Computed values

crystal, space group, system, theory, remark, highest-frequency Γ mode without LO–TO splitting [1/cm]
In2Ga2AsSbP2, Pm, -, GGA-PBEsol, without LO-TO splitting, 353
RuRh2Pd, P4/mmm, -, GGA-PBEsol, without LO-TO splitting, 249
IrPt, Pmma, -, HSE, without LO-TO splitting, 192
Co2Zn2Ge, P-3m1, -2.4% uniaxial deformation along [11-20], optPBE-vdW, without LO-TO splitting, 285
B19 TiPt, -, under biaxial strain of -1% in the (001) plane, HSE, without LO-TO splitting, 274
TiWInC, P-6m2, -, GGA-PBEsol, without LO-TO splitting, 696
Al4SiC4, P63mc, "+3% uniaxial strain along [1-100], other dimensions held", PBE0, without LO-TO splitting, 926
In4NAs3, R3m, -1.6% biaxial strain in the (0001) plane, r²SCAN, without LO-TO splitting, 499
Ti3WPd2, Cmmm, pressurized to 3 GPa, HSE, without LO-TO splitting, 274
Ir2Co4AlGa5, I4/mmm, -, SevenNet-l3i5 (machine-learned potential), without LO-TO splitting, 319
InGa4P5, R3m, -2% uniaxial deformation along [0001], GGA-PBEsol, without LO-TO splitting, 391
Ti4RhIn, P4/mmm, -, GGA-PBEsol, without LO-TO splitting, 314
Rb3Br2Cl, Cmcm, using the Cs3Br2Cl cell parameters, GGA-PBEsol, without LO-TO splitting, 91
Zn6S3Se2Te, P31m, -, PET-OMat-S (machine-learned potential), without LO-TO splitting, 282
MgCd4O5, I4/m, under biaxial strain of -1% in the (100) plane, HSE, without LO-TO splitting, 453
MgVO3, Cmcm, "ε_biax = +1.6% in the (100) plane, all other strains zero", r²SCAN, without LO-TO splitting, 965